DFT (r2SCAN) predicts that CdPbSSe (space group I-4m2) has a formation energy of -0.64 eV/atom.